Simulation summary

formula  symmetry  case  theory  remark  substitution energy [eV]
BiCoLa3  R-3m  Ru_Co, 1 out of 7  r2SCAN+rVV10  -  -0.50
Al5Ga3P4As4  P1  Sn_Ga (site 3 of 3), 1 out of 6  r2SCAN  doubtful  1.83
beta′-Mg9Si5  -  Mn_Mg (4-fold site), 1 out of 18  HSE06  -  0.12
InAu2Lu2  P4/mbm  Zn_Au, 1 out of 12  HSE06  -  0.96
AuPd2Sc5  I4/mcm  Hf_Sc (12-fold site), 1 out of 20  r2SCAN-L  doubtful: it includes the strain energy of another functional's geometry  0.56
Ni4Co5Rh  P1  Cu_Ni (site 2 of 4), 1 out of 12  LDA  doubtful: it includes the strain energy of another functional's geometry  0.36
aluminium antimonide  F-43m  Re_Al, 1 out of 16  r2SCAN+rVV10  -  3.98
M-type lutetium orthotantalate  -  Pt_Ta, 1 out of 4  r2SCAN+rVV10  doubtful: it includes the strain energy of another functional's geometry  10.71
Cu3Au-type InPt3  -  Au_In, 1 out of 8  HSE06  -  2.61
ZnN6  P1  In_Zn, 1 out of 4  HSE06  -  1.78
LaY2Pd9  P4/mmm  Sc substituting for Y, 1 in 4  PBEsol  -  0.11
Tl2RbCsI4  P2/m  Pb_Tl (site 1 of 2), 1 out of 8  SevenNet-0 (machine-learned potential)  -  0.28
ZrGe2N4  R3m  Ga_Ge (3-fold site), 1 out of 8  PBEsol  -  0.53
chalcopyrite ZnSnAs2  I-42d  Hf substituting for Sn, 1 in 8  PBEsol  -  -0.16
Sr3PtSn3  P-1  Ge substituting for Sn (next to 1 Pt and 1 Sn), 1 in 12  optB88-vdW  doubtful: it includes the strain energy of another functional's geometry  0.08
tetradymite-type Sb2SeTe2  -  Ge_Sb, 1 out of 14  r2SCAN+D3(BJ)  -  0.43
C54 Al2Ru  -  Br_Ru, 1 out of 8  PBEsol  -  5.83
CuAg3Pd4  C2/m  Au_Ag (next to 4 Ag and 8 Pd), 1 out of 12  r2SCAN+SOC  doubtful: it includes the strain energy of another functional's geometry  -0.17
U3As4  I-43d  Pb_As, 1 out of 16  rVV10  doubtful: it includes the strain energy of another functional's geometry  2.45
nickel cobalt sulphide  I41/amd  Pd_Ni, 1 out of 4  PBEsol  -  0.55
SrPt2In2  P-1  Al substituting for In (4-fold site), 1 in 12  r2SCAN  -  -0.38
Zn5NiPd  P4/mmm  Fe_Ni, 1 out of 4  HSE06  doubtful  1.30
AgTi2  I4/mmm  Sn_Ti, 1 out of 18  HSE06  -  -0.25
α-PbO2-type germanium(IV) oxide  Pbcn  vanadium atom occupying a Ge lattice site, 1 out of 8  vdW-DF2  -  -3.03